Simulation summary

| formula | space group | case | theory | remark | result |
|---|---|---|---|---|---|
| TiMnTe4 | P-3m1 | sheared by +1.5% between the [11-20] and [0001] axes | r²SCAN+rVV10 | - | electronic DOS in a window of about ±0.2 eV centered on the Fermi energy 0.489 states/eV per atom; spin polarization P close to the Fermi level 53.37 %; largest on-site spin moment 3.620 Bohr magnetons; E_strained − E_unstrained 0.201 meV/atom; tangential stress 0.165 GPa |
| ordered KBa0.5Sr0.5I3 | R3 | -1% isotropic strain within the (0001) plane | DFT-HSE06 | - | calculated electronic band gap 5.15 eV |
| K2Sn2TeSe5 | P1 | - | M06-2X | - | calculated electronic band gap 4.36 eV |
| Ba2OsBiO6 | R-3 | - | rev-vdW-DF2 | not the ground state | total magnetic moment per atom 0.30 μB/atom |
| AgPdH3 | P6_3/mmc | - | RPA@r²SCAN | doubtful: it includes the strain energy of another functional's geometry | enthalpy of formation 0.28 eV atom⁻¹ |
| Ba4MgTe5 | R-3m | - | DFT-HSE06 | doubtful: it includes the strain energy of another functional's geometry | enthalpy of formation -1.78 eV atom⁻¹ |
| HfPtGe | P-62m | - | r²SCAN+SOC | - | electronic DOS in a window of about ±0.2 eV centered on the Fermi energy 0.331 states/eV per atom |
| Ag2SrSnCl6 | R3 | - | AM05 | doubtful: it includes the strain energy of another functional's geometry | enthalpy of formation -1.14 eV atom⁻¹ |